{"compound": "gaseous Ti(NCO)4", "system": "name: tetrakis(isocyanato)titanium", "method": "binary-encounter-Bethe (BEB) theory on Hartree-Fock orbitals with an ωB97M-V threshold", "remark": "not checked against measurements; Hartree-Fock's electronic state may differ from DFT's", "total electron ionization (EI) cross-section maximum [Å²]": 18.3, "electron ionization (EI) cross-section peak energy [eV]": 96}
{"compound": "gaseous Se(SMe)2", "system": "name: bis(methanethiolato)selenium", "method": "binary-encounter-Bethe (BEB) theory on Hartree-Fock orbitals with an ωB97M-V threshold", "remark": "not checked against measurements", "total electron ionization (EI) cross-section maximum [Å²]": 17.2, "electron ionization (EI) cross-section peak energy [eV]": 64}
{"compound": "gaseous PdCl2(PMe3)", "system": "name: dichloro(trimethylphosphine)palladium", "method": "binary-encounter-Bethe (BEB) theory on Hartree-Fock orbitals with an ωB97M-V threshold", "remark": "not checked against measurements; Hartree-Fock's electronic state may differ from DFT's", "total electron ionization (EI) cross-section maximum [Å²]": 22.6, "electron ionization (EI) cross-section peak energy [eV]": 76}
{"compound": "gaseous GaHF2", "system": "name: difluorohydridogallium", "method": "binary-encounter-Bethe (BEB) theory on Hartree-Fock orbitals with an ωB97M-V threshold", "remark": "not checked against measurements", "total electron ionization (EI) cross-section maximum [Å²]": 4.86, "electron ionization (EI) cross-section peak energy [eV]": 114}
{"compound": "gaseous HfF4(NHMe2)", "system": "name: (dimethylamine)tetrafluorohafnium", "method": "binary-encounter-Bethe (BEB) theory on Hartree-Fock orbitals with an ωB97M-V threshold", "remark": "not checked against measurements; Hartree-Fock's electronic state may differ from DFT's", "total electron ionization (EI) cross-section maximum [Å²]": 13.8, "electron ionization (EI) cross-section peak energy [eV]": 102}
{"compound": "gaseous SbO(OH)2", "system": "name: dihydroxooxoantimony", "method": "binary-encounter-Bethe (BEB) theory on Hartree-Fock orbitals with an ωB97M-V threshold", "remark": "not checked against measurements", "total electron ionization (EI) cross-section maximum [Å²]": 8.15, "electron ionization (EI) cross-section peak energy [eV]": 88}
{"compound": "gaseous Ti(NHMe)4", "system": "name: tetrakis(methylamido)titanium", "method": "binary-encounter-Bethe (BEB) theory on Hartree-Fock orbitals with an ωB97M-V threshold", "remark": "not checked against measurements; Hartree-Fock's electronic state may differ from DFT's", "total electron ionization (EI) cross-section maximum [Å²]": 25.0, "electron ionization (EI) cross-section peak energy [eV]": 76}
{"compound": "gaseous Bi(vinyl)2", "system": "name: divinylbismuth", "method": "binary-encounter-Bethe (BEB) theory on Hartree-Fock orbitals with an ωB97M-V threshold", "remark": "not checked against measurements", "total electron ionization (EI) cross-section maximum [Å²]": 14.7, "electron ionization (EI) cross-section peak energy [eV]": 64}
{"compound": "gaseous PHBr2", "system": "name: dibromophosphine", "method": "binary-encounter-Bethe (BEB) theory on Hartree-Fock orbitals with an ωB97M-V threshold", "remark": "not checked against measurements", "total electron ionization (EI) cross-section maximum [Å²]": 11.6, "electron ionization (EI) cross-section peak energy [eV]": 62}
{"compound": "gaseous MoClBr2", "system": "name: dibromochloromolybdenum", "method": "binary-encounter-Bethe (BEB) theory on Hartree-Fock orbitals with an ωB97M-V threshold", "remark": "not checked against measurements; Hartree-Fock's electronic state may differ from DFT's", "total electron ionization (EI) cross-section maximum [Å²]": 14.6, "electron ionization (EI) cross-section peak energy [eV]": 68}
{"compound": "gaseous GaMe2(NiPr2)", "system": "name: (diisopropylamido)dimethylgallium", "method": "binary-encounter-Bethe (BEB) theory on Hartree-Fock orbitals with an ωB97M-V threshold", "remark": "not checked against measurements", "total electron ionization (EI) cross-section maximum [Å²]": 27.0, "electron ionization (EI) cross-section peak energy [eV]": 76}
{"compound": "gaseous PtF2", "system": "name: platinum difluoride", "method": "binary-encounter-Bethe (BEB) theory on Hartree-Fock orbitals with an ωB97M-V threshold", "remark": "not checked against measurements; Hartree-Fock's electronic state may differ from DFT's", "total electron ionization (EI) cross-section maximum [Å²]": 6.42, "electron ionization (EI) cross-section peak energy [eV]": 106}
{"compound": "gaseous RuF2(CO)", "system": "name: carbonyldifluororuthenium", "method": "binary-encounter-Bethe (BEB) theory on Hartree-Fock orbitals with an ωB97M-V threshold", "remark": "not checked against measurements; Hartree-Fock's electronic state may differ from DFT's", "total electron ionization (EI) cross-section maximum [Å²]": 8.64, "electron ionization (EI) cross-section peak energy [eV]": 108}
{"compound": "gaseous SnH3(vinyl)", "system": "name: trihydrido(vinyl)tin", "method": "binary-encounter-Bethe (BEB) theory on Hartree-Fock orbitals with an ωB97M-V threshold", "remark": "not checked against measurements", "total electron ionization (EI) cross-section maximum [Å²]": 9.86, "electron ionization (EI) cross-section peak energy [eV]": 64}
{"compound": "gaseous WCl5(NHMe)", "system": "name: pentachloro(methylamido)tungsten", "method": "binary-encounter-Bethe (BEB) theory on Hartree-Fock orbitals with an ωB97M-V threshold", "remark": "not checked against measurements; Hartree-Fock's electronic state may differ from DFT's", "total electron ionization (EI) cross-section maximum [Å²]": 23.6, "electron ionization (EI) cross-section peak energy [eV]": 74}
{"compound": "gaseous GeH3(SH)", "system": "name: (sulfanyl)germane", "method": "binary-encounter-Bethe (BEB) theory on Hartree-Fock orbitals with an ωB97M-V threshold", "remark": "not checked against measurements", "total electron ionization (EI) cross-section maximum [Å²]": 8.65, "electron ionization (EI) cross-section peak energy [eV]": 60}
{"compound": "gaseous Zn(allyl)", "system": "name: (allyl)zinc", "method": "binary-encounter-Bethe (BEB) theory on Hartree-Fock orbitals with an ωB97M-V threshold", "remark": "not checked against measurements", "total electron ionization (EI) cross-section maximum [Å²]": 11.0, "electron ionization (EI) cross-section peak energy [eV]": 70}
{"compound": "gaseous HfHCl", "system": "name: chlorohydridohafnium", "method": "binary-encounter-Bethe (BEB) theory on Hartree-Fock orbitals with an ωB97M-V threshold", "remark": "not checked against measurements; Hartree-Fock's electronic state may differ from DFT's; spin-contaminated", "total electron ionization (EI) cross-section maximum [Å²]": 8.95, "electron ionization (EI) cross-section peak energy [eV]": 60}
{"compound": "gaseous AuMe(PH3)", "system": "name: methyl(phosphine)gold", "method": "binary-encounter-Bethe (BEB) theory on Hartree-Fock orbitals with an ωB97M-V threshold", "remark": "not checked against measurements; Hartree-Fock's electronic state may differ from DFT's", "total electron ionization (EI) cross-section maximum [Å²]": 13.7, "electron ionization (EI) cross-section peak energy [eV]": 71}
{"compound": "gaseous Y(MeCp)3", "system": "name: tris(methylcyclopentadienyl)yttrium", "method": "binary-encounter-Bethe (BEB) theory on Hartree-Fock orbitals with an ωB97M-V threshold", "remark": "not checked against measurements; Hartree-Fock's electronic state may differ from DFT's", "total electron ionization (EI) cross-section maximum [Å²]": 44.5, "electron ionization (EI) cross-section peak energy [eV]": 72}
{"compound": "gaseous SnCl3(NiPr2)", "system": "name: trichloro(diisopropylamido)tin", "method": "binary-encounter-Bethe (BEB) theory on Hartree-Fock orbitals with an ωB97M-V threshold", "remark": "not checked against measurements", "total electron ionization (EI) cross-section maximum [Å²]": 29.2, "electron ionization (EI) cross-section peak energy [eV]": 74}
{"compound": "gaseous CrOCl2", "system": "name: dichlorooxochromium", "method": "binary-encounter-Bethe (BEB) theory on Hartree-Fock orbitals with an ωB97M-V threshold", "remark": "not checked against measurements; its ionization threshold is unsure; Hartree-Fock's electronic state may differ from DFT's", "total electron ionization (EI) cross-section maximum [Å²]": 9.99, "electron ionization (EI) cross-section peak energy [eV]": 79}
{"compound": "gaseous SbOBr3", "system": "name: tribromooxoantimony", "method": "binary-encounter-Bethe (BEB) theory on Hartree-Fock orbitals with an ωB97M-V threshold", "remark": "not checked against measurements", "total electron ionization (EI) cross-section maximum [Å²]": 16.3, "electron ionization (EI) cross-section peak energy [eV]": 68}
{"compound": "gaseous MoO2Cl(NMe2)", "system": "name: chloro(dimethylamido)dioxomolybdenum", "method": "binary-encounter-Bethe (BEB) theory on Hartree-Fock orbitals with an ωB97M-V threshold", "remark": "not checked against measurements; Hartree-Fock's electronic state may differ from DFT's", "total electron ionization (EI) cross-section maximum [Å²]": 16.0, "electron ionization (EI) cross-section peak energy [eV]": 85}